Simulation summary

Neutral antisite Cu on the Pd sublattice (4-fold site) in CuO6Pd3 (Cmmm, no. 65) (simulation box of 30 atoms) was studied in r2SCAN meta-GGA, where its average outward displacement of the defect's nearest neighbors equals -0.085 Å and its max. displacement of host atoms equals 0.098 Å. Within r2SCAN meta-GGA, a neutral Au-site vacancy in AuBa2 (I4/mcm, no. 140) (simulation box of 24 atoms) is found to have an average outward displacement of the defect's nearest neighbors of 0.042 Å and a max. displacement of host atoms of 0.096 Å.